Computed values

LiNi$_{2}$Si (Fm$\bar{3}$m) by DFT (r2SCAN) -> magnetic moment 0.00 μB per atom
scheelite-type silver(I) perrhenate by r2SCAN+rVV10 -> magnetic moment 0.00 μB per atom
K$_{2}$AuGa (R3m) by r2SCAN+rVV10 -> magnetic moment 0.00 μB per atom
LiBiSe2 (R-3m) by hybrid DFT (HSE06) -> magnetic moment 0.00 μB per atom
Sc$_{2}$ZrBC$_{3}$ (P4/mmm) by DFT-PBEsol -> magnetic moment 0.00 μB per atom
Mg$_{2}$CdV$_{2}$O$_{8}$ (Cmce) by DFT (r2SCAN) -> magnetic moment 0.00 μB per atom
Be6As2Se3 (I-4m2) by r2SCAN+rVV10 -> magnetic moment 0.00 μB per atom
Tl4Ni3PdO14 (R-3m) by r2SCAN+U -> magnetic moment 0.00 μB per atom
NbVO$_{2}$ (R$\bar{3}$m) by DFT (r2SCAN) -> magnetic moment 0.09 μB per atom
Pb$_{4}$Sn$_{2}$TaAsO$_{13}$ (Pc) by DFT (r2SCAN) -> magnetic moment 0.00 μB per atom
Cs$_{6}$TlGaSb$_{4}$ (I222) by DFT (r2SCAN) -> magnetic moment 0.00 μB per atom
VCoSi (P-62m) by DFT (r2SCAN) -> magnetic moment 0.46 μB per atom